* gaseous Hf(SiH3)Cl3, name: trichloro(silyl)hafnium: ωB97M-V without VV10//ωB97X-D3(BJ) (remark: not checked against measurements) static electronic polarizability (α_xx + α_yy + α_zz)/3 17.1 Å3
* gaseous V(OH), name: hydroxovanadium: ωB97M-V without VV10//ωB97X-D3(BJ) (remark: not checked against measurements) static electronic polarizability (α_xx + α_yy + α_zz)/3 12.0 Å3
* gaseous PtBr2(CO), name: dibromo(carbonyl)platinum: ωB97M-V without VV10//ωB97X-D3(BJ) (remark: not checked against measurements) static electronic polarizability (α_xx + α_yy + α_zz)/3 14.9 Å3
* gaseous PO2Br, name: bromodioxophosphorus: ωB97M-V without VV10//ωB97X-D3(BJ) (remark: not checked against measurements) static electronic polarizability (α_xx + α_yy + α_zz)/3 7.14 Å3
* gaseous AgCl(C2H4), name: chloro(ethylene)silver: ωB97M-V without VV10//ωB97X-D3(BJ) (remark: not checked against measurements) static electronic polarizability (α_xx + α_yy + α_zz)/3 10.2 Å3
* gaseous SiH3(CH2tBu), name: (neopentyl)silane: ωB97M-V without VV10//ωB97X-D3(BJ) (remark: not checked against measurements) static electronic polarizability (α_xx + α_yy + α_zz)/3 13.6 Å3
* gaseous Ge(OH)(dmamp), name: (1-dimethylamino-2-methyl-2-propoxo)(hydroxo)germanium: ωB97M-V without VV10//ωB97X-D3(BJ) (remark: not checked against measurements) static electronic polarizability (α_xx + α_yy + α_zz)/3 18.1 Å3
* gaseous P(OEt), name: ethoxophosphorus: ωB97M-V without VV10//ωB97X-D3(BJ) (remark: not checked against measurements) static electronic polarizability (α_xx + α_yy + α_zz)/3 8.75 Å3
* gaseous ZnF(NH2), name: amidofluorozinc: ωB97M-V without VV10//ωB97X-D3(BJ) (remark: not checked against measurements) static electronic polarizability (α_xx + α_yy + α_zz)/3 4.81 Å3
* gaseous In(SiH3)2, name: bis(silyl)indium: ωB97M-V without VV10//ωB97X-D3(BJ) (remark: not checked against measurements) static electronic polarizability (α_xx + α_yy + α_zz)/3 17.8 Å3
* gaseous BF2I, name: difluoroiodoborane: ωB97M-V without VV10//ωB97X-D3(BJ) (remark: not checked against measurements) static electronic polarizability (α_xx + α_yy + α_zz)/3 7.13 Å3
* gaseous TaH5, name: tantalum pentahydride: ωB97M-V without VV10//ωB97X-D3(BJ) (remark: not checked against measurements) static electronic polarizability (α_xx + α_yy + α_zz)/3 7.36 Å3